a (110)-oriented ErZrSb surface (I4/mmm) (outermost layer Zr, subsurface ErSb) was studied in DFT (r2SCAN), where its work function equals 3.40 eV.
A V$_\text{S}$ center in Mg$_2$CdS$_3$ (Fdd2) (16b site (0.01, 0.08, 0.88)) was studied in r2SCAN with HSE06 band edges (remark: further charges may be stable), where its transition level above valence band (+2/0) equals 1.75 eV and its transition level below conduction band (+2/0) equals 1.82 eV.
Within r2SCAN with HSE06 band edges, a Bi$_\text{i}$ center in antiperovskite Mg$_3$BiN (remark: further charges may be stable) is found to have an emission width at 300 K (hole capture at charge +2) of 0.30 eV.
Within hybrid DFT (HSE06), a randomly mixed alloy of Y$_{0.375}$Bi$_{0.625}$VO$_4$ (I4$_1$/amd) is found to have a computed band gap with spin-orbit coupling of 3.96 eV, a computed gap bowing of 1.34 eV and a bowing with spin-orbit coupling of 1.57 eV.
Within hybrid DFT (HSE06), Li on Zn's site in La2MgZnTe5 (Cmc21) is found to have a transition level above valence band (0/-1) of 0.02 eV and a transition level below conduction band (0/-1) of 1.36 eV.
The (011) surface of MgZnRhO4 (Imma) (ending in half a plane of Rh over Zn) was studied in DFT (r2SCAN), where its moment within spheres of topmost atoms (Rh) equals 0.16 μB.
Within r2SCAN+rVV10 with HSE06 band edges, I on Te's site in wurtzite CdTe (P63mc) (in the growth that favours it most) is found to have a formation energy with Fermi level at valence band top (charge +1) of -0.69 eV, a formation energy with Fermi level at valence band top (charge 0) of 0.91 eV and a formation energy with Fermi level at valence band top (charge -1) of 3.09 eV.
Within hybrid DFT (HSE06), Ag migration by the interstitial mechanism in HfZrO4 (ordered ferroelectric, charge +1) (remark: this method missed its lab check) is found to have a migration barrier (along [1 0 0]) of 1.22 eV.